| crystal | space group | system | functional | remark | result |
|---|---|---|---|---|---|
| SrCaPt2SiGe5 | Amm2 | - | LAK | - | near-Fermi-level density of states (DOS, window half-width ≈ 0.4 eV) 0.302 states/eV per atom |
| Hf5Ga2C3 | C2/m | Si substituting for C (site 2 of 2), 1 in 9 | optPBE-vdW | - | near-Fermi-level density of states (DOS, window half-width ≈ 0.4 eV) 0.304 states/eV per atom |
| orthorhombic Ca$_{2}$IrO$_{4}$ | Cmmm, No. 65 | - | DFT-PBEsol | - | near-Fermi-level density of states (DOS, window half-width ≈ 0.4 eV) 0.410 states/eV per atom; isotropic shear modulus μ (Hill approximation) 56.46 GPa; E$_{VRH}$ 144.2 GPa; ν$_{VRH}$ 0.277; longitudinal sound speed in the polycrystalline material 5.679 km s⁻¹; transverse acoustic velocity v$_{T}$ in polycrystalline form 3.155 km s⁻¹ |
| orthorhombic Ti$_{2}$NbNi$_{3}$Cu$_{3}$Al$_{3}$ | Imm2, No. 44 | - | r2SCAN+rVV10 | - | near-Fermi-level density of states (DOS, window half-width ≈ 0.4 eV) 0.349 states/eV per atom; energy of mixing ΔE$_{mix}$ (reference states: TiNiCuAl and NbNiCuAl, both in space group F$\bar{4}$3m) -15.67 meV per atom |
| orthorhombic NbRhP | Pnma, No. 62 | neutral phosphorus monovacancy (V$_{P}$), 24-atom cell | DFT-HSE06 | - | near-Fermi-level density of states (DOS, window half-width ≈ 0.4 eV) 0.395 states/eV per atom |
| Si8C7Ge | Amm2 | N substituting for C (site 1 of 4), 1 in 14 | DFT-PBEsol | - | near-Fermi-level density of states (DOS, window half-width ≈ 0.4 eV) 0.073 states/eV per atom |
| monoclinic Ta$_{2}$NbCN$_{2}$ | Cm, No. 8 | neutral tantalum monovacancy (V$_{Ta}$) (site 3 of 4), 36-atom cell | r2SCAN+SOC | - | near-Fermi-level density of states (DOS, window half-width ≈ 0.4 eV) 0.384 states/eV per atom |
| tetragonal HfTa$_{2}$MoC$_{4}$ | I$\bar{4}$m2, No. 119 | neutral molybdenum monovacancy (V$_{Mo}$), 32-atom cell | DFT-r2SCAN | - | near-Fermi-level density of states (DOS, window half-width ≈ 0.4 eV) 0.297 states/eV per atom |
| triclinic Ca$_{4}$Mg$_{6}$ZnIn$_{3}$ | P1, No. 1 | - | DFT-HSE06 | - | near-Fermi-level density of states (DOS, window half-width ≈ 0.4 eV) 0.436 states/eV per atom; energy of mixing ΔE$_{mix}$ (reference states: Ca$_{2}$Mg$_{3}$Zn$_{2}$ and Ca$_{2}$Mg$_{3}$In$_{2}$, both in space group C2/m) 0.676 meV per atom |
| tetragonal Nb$_{3}$Mo$_{2}$ | I4/mmm, No. 139 | manganese substituting for molybdenum (Mn$_{Mo}$), 1 in 10 | DFT-PBEsol | - | near-Fermi-level density of states (DOS, window half-width ≈ 0.4 eV) 0.742 states/eV per atom |
| hexagonal Y$_{5}$Ir$_{3}$ | P6$_{3}$/mcm, No. 193 | - | MVS | - | near-Fermi-level density of states (DOS, window half-width ≈ 0.4 eV) 0.693 states/eV per atom |
| C40 TiSi$_{2}$ | - | tantalum substituting for titanium (Ta$_{Ti}$), 11.1% Ta | DFT-PBEsol | - | near-Fermi-level density of states (DOS, window half-width ≈ 0.4 eV) 0.384 states/eV per atom |
| Ag4Cu3Al | P3m1 | Ga substituting for Al, 1 in 4 | DFT-PBEsol | - | near-Fermi-level density of states (DOS, window half-width ≈ 0.4 eV) 0.283 states/eV per atom |
| trigonal Ta$_{5}$NbAs$_{3}$P$_{3}$ | P3m1, No. 156 | sulfur substituting for phosphorus (S$_{P}$) (site 1 of 3), 1 in 9 | TM | - | near-Fermi-level density of states (DOS, window half-width ≈ 0.4 eV) 0.192 states/eV per atom |
| trigonal Zr$_{5}$Te$_{6}$ | P$\bar{3}$m1, No. 164 | titanium substituting for zirconium (Ti$_{Zr}$) (site 4 of 4), 1 in 15 | r2SCAN+D3(BJ)-ATM | - | near-Fermi-level density of states (DOS, window half-width ≈ 0.4 eV) 0.564 states/eV per atom |
| trigonal VW$_{4}$CN$_{4}$ | P3m1, No. 156 | - | SOGGA | - | near-Fermi-level density of states (DOS, window half-width ≈ 0.4 eV) 0.407 states/eV per atom |
| trigonal PdAuNiSn$_{2}$ | P3m1, No. 156 | - | rMS-RPBEl | - | near-Fermi-level density of states (DOS, window half-width ≈ 0.4 eV) 0.371 states/eV per atom |
| Hf2Pd9Sn | P4/mmm | Ta substituting for Hf, 1 in 4 | DFT-r2SCAN | - | near-Fermi-level density of states (DOS, window half-width ≈ 0.4 eV) 0.293 states/eV per atom |
| Ta4CoSi | I422 | neutral Ta vacancy, 24-atom cell | optB86b-vdW | - | near-Fermi-level density of states (DOS, window half-width ≈ 0.4 eV) 0.893 states/eV per atom |
| hexagonal Hf$_{6}$GaBi$_{2}$ | P$\bar{6}$2m, No. 189 | - | MS1 | - | near-Fermi-level density of states (DOS, window half-width ≈ 0.4 eV) 0.396 states/eV per atom |
| tetragonal TaNb$_{2}$Mo$_{5}$ | I4/mmm, No. 139 | neutral hydrogen interstitial defect (H$_{i}$), 32-atom cell | DFT-PBEsol | - | near-Fermi-level density of states (DOS, window half-width ≈ 0.4 eV) 0.533 states/eV per atom |
| trigonal Sn$_{4}$S$_{6}$SeTe | P3m1, No. 156 | - | rVV10 | doubtful | near-Fermi-level density of states (DOS, window half-width ≈ 0.4 eV) 0.204 states/eV per atom |
| hexagonal ZrTe$_{2}$ | P6$_{3}$mc, No. 186 | - | rSCAN | - | near-Fermi-level density of states (DOS, window half-width ≈ 0.4 eV) 0.279 states/eV per atom |
| rhombohedral MoRu$_{10}$Co | R$\bar{3}$, No. 148 | iridium substituting for cobalt (Ir$_{Co}$), 1 in 4 | DFT-PBEsol | - | near-Fermi-level density of states (DOS, window half-width ≈ 0.4 eV) 1.079 states/eV per atom |
| monoclinic Hf$_{3}$Pt$_{4}$Si$_{4}$ | C2/m, No. 12 | nickel substituting for silicon (Ni$_{Si}$) (next to 3 Hf and 6 Pt), 1 in 12 | DFT-HSE06 | - | near-Fermi-level density of states (DOS, window half-width ≈ 0.4 eV) 0.278 states/eV per atom |
| W11Mo5 | Pm | neutral Mo vacancy (site 3 of 4), 32-atom cell | DFT-HSE06 | - | near-Fermi-level density of states (DOS, window half-width ≈ 0.4 eV) 0.379 states/eV per atom |
| tetragonal Zr$_{3}$TiVAg | I4/mmm, No. 139 | - | AM05 | - | near-Fermi-level density of states (DOS, window half-width ≈ 0.4 eV) 1.327 states/eV per atom; spin polarization around the Fermi energy -3.59 %; max. atomic spin moment m$_{s}$ 0.703 Bohr magnetons |
| tetragonal Sr$_{2}$Au$_{4}$ZnGe$_{3}$ | P$\bar{4}$m2, No. 115 | neutral germanium monovacancy (V$_{Ge}$) (5-fold site), 30-atom cell | DFT-HSE06 | - | near-Fermi-level density of states (DOS, window half-width ≈ 0.4 eV) 0.336 states/eV per atom |
| Fe2P-type Pd$_{2}$Ge | - | - | r2SCAN+SOC | - | near-Fermi-level density of states (DOS, window half-width ≈ 0.4 eV) 0.231 states/eV per atom |
| Sr2PdSn3 | Fmmm | - | vdW-DF-cx | - | near-Fermi-level density of states (DOS, window half-width ≈ 0.4 eV) 0.451 states/eV per atom |
| MgLa2MnC | P4/mmm | - | DFT-r2SCAN | - | near-Fermi-level density of states (DOS, window half-width ≈ 0.4 eV) 0.668 states/eV per atom; spin polarization around the Fermi energy 7.16 %; max. atomic spin moment m$_{s}$ 3.061 Bohr magnetons |
| orthorhombic CuNiAl$_{3}$ | Cmcm, No. 63 | - | DFT-r2SCAN | - | near-Fermi-level density of states (DOS, window half-width ≈ 0.4 eV) 0.367 states/eV per atom |